{"formula": "Mg-Nb-Rh compound MgNbRh₂", "sg": "Fm3̄m, no. 225", "xc": "DFT (r2SCAN)", "mean Bader basin volume (Mg) [Å³]": 5.0, "mean Bader basin volume (Nb) [Å³]": 13.7, "mean Bader basin volume (Rh) [Å³]": 21.3}
{"formula": "La-Co-Ru compound La₈CoRu₂", "sg": "C2/m, no. 12", "xc": "DFT (r2SCAN)", "mean Bader basin volume (La) [Å³]": 32.5, "mean Bader basin volume (Co) [Å³]": 26.5, "mean Bader basin volume (Ru) [Å³]": 32.4}
{"formula": "TlHfS2Cl", "sg": "P21/m", "xc": "r²SCAN+rVV10", "mean Bader basin volume (Tl) [Å³]": 29.1, "mean Bader basin volume (Hf) [Å³]": 12.1, "mean Bader basin volume (S) [Å³]": 27.3, "mean Bader basin volume (Cl) [Å³]": 30.5}
{"formula": "Ag3(PO4)2", "sg": "P1", "xc": "DFT (r2SCAN)", "mean Bader basin volume (Ag) [Å³]": 18.2, "mean Bader basin volume (P) [Å³]": 2.9, "mean Bader basin volume (O) [Å³]": 15.5}
{"formula": "Na2FeIO6", "sg": "P21/c", "xc": "DFT (r2SCAN)", "mean Bader basin volume (Na) [Å³]": 7.6, "mean Bader basin volume (Fe) [Å³]": 7.5, "mean Bader basin volume (I) [Å³]": 8.3, "mean Bader basin volume (O) [Å³]": 13.0}
{"formula": "strontium calcium oxide Sr₅CaO₆", "sg": "C2/m, no. 12", "xc": "DFT (r2SCAN)", "mean Bader basin volume (Sr) [Å³]": 16.8, "mean Bader basin volume (Ca) [Å³]": 12.5, "mean Bader basin volume (O) [Å³]": 17.1}
{"formula": "C2 P1 Sb1 Zr4", "sg": "P6̄m2, no. 187", "xc": "DFT (r2SCAN)", "mean Bader basin volume (Zr) [Å³]": 13.2, "mean Bader basin volume (C) [Å³]": 15.5, "mean Bader basin volume (Sb) [Å³]": 29.0, "mean Bader basin volume (P) [Å³]": 22.2}
{"formula": "C₂₈H₂₄Co₂N₆O₁₂", "sg": "P1̄, no. 2", "xc": "r²SCAN+rVV10", "mean Bader basin volume (N) [Å³]": 12.9, "mean Bader basin volume (H) [Å³]": 4.5, "mean Bader basin volume (Co) [Å³]": 10.9, "mean Bader basin volume (C) [Å³]": 8.9, "mean Bader basin volume (O) [Å³]": 16.9}
{"formula": "Sr2PtAgN", "sg": "P4/mmm", "xc": "DFT (r2SCAN)", "mean Bader basin volume (Sr) [Å³]": 19.1, "mean Bader basin volume (Pt) [Å³]": 27.9, "mean Bader basin volume (Ag) [Å³]": 34.0, "mean Bader basin volume (N) [Å³]": 12.8}
{"formula": "B2 Mg1 Mn2 O6", "sg": "R3, no. 146", "xc": "r²SCAN+U", "mean Bader basin volume (Mg) [Å³]": 4.8, "mean Bader basin volume (Mn) [Å³]": 10.1, "mean Bader basin volume (B) [Å³]": 1.6, "mean Bader basin volume (O) [Å³]": 13.7}
{"formula": "C₄H₂O₄Pb", "sg": "P2₁/c, no. 14", "xc": "r²SCAN+rVV10", "mean Bader basin volume (Pb) [Å³]": 21.6, "mean Bader basin volume (H) [Å³]": 5.9, "mean Bader basin volume (C) [Å³]": 8.4, "mean Bader basin volume (O) [Å³]": 15.1}
{"formula": "C₁₆H₁₂N₂S₂", "sg": "P2₁/m, no. 11", "xc": "r²SCAN+rVV10", "mean Bader basin volume (C) [Å³]": 10.0, "mean Bader basin volume (H) [Å³]": 6.1, "mean Bader basin volume (N) [Å³]": 13.6, "mean Bader basin volume (S) [Å³]": 24.2}
{"formula": "magnesium iron iridium silicide Mg₂FeIr₅Si₂", "sg": "P4/mbm, no. 127", "xc": "DFT (r2SCAN)", "mean Bader basin volume (Mg) [Å³]": 5.4, "mean Bader basin volume (Fe) [Å³]": 10.2, "mean Bader basin volume (Ir) [Å³]": 22.0, "mean Bader basin volume (Si) [Å³]": 7.9}
{"formula": "Hf-Pd-Zn compound HfPdZn", "sg": "Cmcm, no. 63", "xc": "DFT (r2SCAN)", "mean Bader basin volume (Hf) [Å³]": 14.2, "mean Bader basin volume (Pd) [Å³]": 21.6, "mean Bader basin volume (Zn) [Å³]": 14.8}
{"formula": "C7H4OBr2", "sg": "P21/m", "xc": "r²SCAN+rVV10", "mean Bader basin volume (C) [Å³]": 10.0, "mean Bader basin volume (H) [Å³]": 5.8, "mean Bader basin volume (O) [Å³]": 16.0, "mean Bader basin volume (Br) [Å³]": 32.9}
{"formula": "Cl4 F6 Rh1", "sg": "P2₁/c, no. 14", "xc": "r²SCAN+rVV10", "mean Bader basin volume (Rh) [Å³]": 9.5, "mean Bader basin volume (Cl) [Å³]": 22.8, "mean Bader basin volume (F) [Å³]": 13.9}
{"formula": "FeCl2·2H2O", "sg": "C2/m", "xc": "r²SCAN+U+rVV10", "mean Bader basin volume (Fe) [Å³]": 10.3, "mean Bader basin volume (O) [Å³]": 17.1, "mean Bader basin volume (H) [Å³]": 2.0, "mean Bader basin volume (Cl) [Å³]": 28.2}
{"formula": "barium scandium rhodium oxide Ba₃ScRhO₆", "sg": "R3̄c, no. 167", "xc": "DFT (r2SCAN)", "mean Bader basin volume (Ba) [Å³]": 22.5, "mean Bader basin volume (Sc) [Å³]": 9.1, "mean Bader basin volume (Rh) [Å³]": 11.8, "mean Bader basin volume (O) [Å³]": 13.5}
{"formula": "Sc-Co-Ni-Au compound Sc₄CoNi₂Au", "sg": "R3̄m, no. 166", "xc": "DFT (r2SCAN)", "mean Bader basin volume (Sc) [Å³]": 10.9, "mean Bader basin volume (Co) [Å³]": 20.9, "mean Bader basin volume (Ni) [Å³]": 20.7, "mean Bader basin volume (Au) [Å³]": 27.7}
{"formula": "Fe-Pd-Pt compound Fe₃Pd₆Pt", "sg": "P2₁/m, no. 11", "xc": "DFT (r2SCAN)", "mean Bader basin volume (Fe) [Å³]": 10.8, "mean Bader basin volume (Pd) [Å³]": 15.8, "mean Bader basin volume (Pt) [Å³]": 17.1}
{"formula": "gadolinium pyrosilicate", "sg": "P4₁2₁2, no. 92", "xc": "DFT (r2SCAN)", "mean Bader basin volume (Gd) [Å³]": 14.2, "mean Bader basin volume (Si) [Å³]": 2.9, "mean Bader basin volume (O) [Å³]": 14.9}
{"formula": "Fe-Co-Pt compound Fe₂Co₃Pt₄", "sg": "C2/m, no. 12", "xc": "DFT (r2SCAN)", "mean Bader basin volume (Fe) [Å³]": 10.0, "mean Bader basin volume (Co) [Å³]": 10.5, "mean Bader basin volume (Pt) [Å³]": 17.3}
{"formula": "sodium silver protactinium telluride Na₂Ag₂PaTe₄", "sg": "C2/m, no. 12", "xc": "r²SCAN+rVV10", "mean Bader basin volume (Na) [Å³]": 10.7, "mean Bader basin volume (Ag) [Å³]": 21.7, "mean Bader basin volume (Pa) [Å³]": 22.9, "mean Bader basin volume (Te) [Å³]": 43.0}
{"formula": "Cu3AsS", "sg": "P21/m", "xc": "DFT (r2SCAN)", "mean Bader basin volume (Cu) [Å³]": 12.9, "mean Bader basin volume (As) [Å³]": 20.8, "mean Bader basin volume (S) [Å³]": 23.9}
{"formula": "Ag-Au-Zn compound AgAuZn", "sg": "P6̄m2, no. 187", "xc": "DFT (r2SCAN)", "mean Bader basin volume (Ag) [Å³]": 16.6, "mean Bader basin volume (Au) [Å³]": 19.8, "mean Bader basin volume (Zn) [Å³]": 13.1}
{"formula": "beta-mercurous molybdate", "sg": "P2₁/c, no. 14", "xc": "r²SCAN+rVV10", "mean Bader basin volume (Hg) [Å³]": 23.9, "mean Bader basin volume (Mo) [Å³]": 10.9, "mean Bader basin volume (O) [Å³]": 15.7}
{"formula": "Ru-Zn-Sn compound RuZnSn", "sg": "I4/mmm, no. 139", "xc": "DFT (r2SCAN)", "mean Bader basin volume (Ru) [Å³]": 18.4, "mean Bader basin volume (Zn) [Å³]": 12.8, "mean Bader basin volume (Sn) [Å³]": 18.8}
{"formula": "lead ruthenium chloride PbRuCl₆", "sg": "C2/m, no. 12", "xc": "r²SCAN+rVV10", "mean Bader basin volume (Pb) [Å³]": 25.1, "mean Bader basin volume (Ru) [Å³]": 12.5, "mean Bader basin volume (Cl) [Å³]": 28.2}
{"formula": "Ti-Bi compound Ti₅Bi", "sg": "P6̄2m, no. 189", "xc": "DFT (r2SCAN)", "mean Bader basin volume (Ti) [Å³]": 16.3, "mean Bader basin volume (Bi) [Å³]": 28.6}
{"formula": "Y-Au-Ga compound Y₆Au₅Ga", "sg": "Immm, no. 71", "xc": "DFT (r2SCAN)", "mean Bader basin volume (Y) [Å³]": 15.8, "mean Bader basin volume (Au) [Å³]": 30.9, "mean Bader basin volume (Ga) [Å³]": 27.6}
{"formula": "ordered In₀.₂₅Al₀.₇₅Sb", "sg": "P4̄3m, no. 215", "xc": "r²SCAN+rVV10", "mean Bader basin volume (In) [Å³]": 26.4, "mean Bader basin volume (Al) [Å³]": 10.4, "mean Bader basin volume (Sb) [Å³]": 46.5}
{"formula": "G-phase Cr₆Ni₁₆Si₇", "xc": "DFT (r2SCAN)", "mean Bader basin volume (Cr) [Å³]": 11.8, "mean Bader basin volume (Ni) [Å³]": 11.8, "mean Bader basin volume (Si) [Å³]": 10.9}